With HSE06, we obtain for In2GaAlSb4 (indium gallium aluminum antimonide) [I-4] a formation energy of -0.2 eV per atom.

Calculations on Sn3Te5Se [R3] with LDA yield a formation energy of -0.1 eV per atom.

With PBEsol, we obtain for Ag2ZnGeTe4 [I-42m] a formation energy of -0.1 eV per atom.

Calculations on Ca2CdSe3 (calcium cadmium selenide) [Immm] with PBEsol yield a formation energy of -1.3 eV per atom.

With LDA, we obtain for AgAlSeS [I212121] a formation energy of -0.7 eV per atom.

Calculations on Pd3O8 (palladium oxide) [R-3] with HSE06 yield a formation energy of 0.1 eV per atom.

With r2SCAN, we obtain for Ag2PbBr4 (silver lead bromide) [C2/m] (remark: doubtful: it relaxed to a cell whose proportions differ from the given one's by over 8%) a formation energy of -0.8 eV per atom.

Calculations on mercury indium selenide (HgIn2Se4) [P-42m] with PBEsol yield a formation energy of -0.4 eV per atom.